Calculated properties

crystal  case  theory  Cu rise (t = 104.3 fs) [Å]  Cu rise (t = 134.3 fs) [Å]
clean Cu(111) + 4.6 O/nm²  recoil ejection of Cu from the surface, Cu launched straight out along the surface normal, E_recoil = 6.947 eV, 9×Cu-Cu + 1×Cu-O bonds, 1.10 Å under the highest atom, A = 0.66 nm², T = 0 K, one run  r2SCAN molecular dynamics  3.54  4.03